Calculated properties

## Ag4SnP10 in R3m, electrons
HSE06 + spin-orbit coupling results
(PF/τ)_max (300 K, abs(S) ≥ 100 μV/K): 1.4 ×10¹⁰ W/(m K² s)
(PF/τ)_max (600 K, abs(S) ≥ 100 μV/K): 3.7 ×10¹⁰ W/(m K² s)
(PF/τ)_max (900 K, abs(S) ≥ 100 μV/K): 8.5 ×10¹⁰ W/(m K² s)